Calculated properties

crystal	case	theory	normal translational energy E_n of N at time 6.23 fs [eV]	normal translational energy E_n of N at time 13.92 fs [eV]	normal translational energy E_n of N at time 24.81 fs [eV]	normal translational energy E_n of N at time 37.88 fs [eV]	normal translational energy E_n of N at time 60.34 fs [eV]	normal translational energy E_n of N at time 88.41 fs [eV]
initially bare Cu(111), then modified (added N: 9.1 per nm²)	recoil ejection of N from the surface, kick along the outward normal to the N atom, which has 3 N-Cu bonds to the surface and is outermost, 0.66 nm² cell at 0 K, one trajectory after a recoil of 5.748 eV	r²SCAN molecular dynamics	4.53	2.51	1.10	0.52	0.27	0.21